* Ba-Ru-Au compound Ba4RuAu [C2/m, monoclinic]: r2SCAN average nearest-neighbor distance at the 6-coordinate Ru site 3.038 Å
* Ag3RuF7 [Cm]: PBEsol average nearest-neighbor distance at the 6-coordinate Ru site 1.926 Å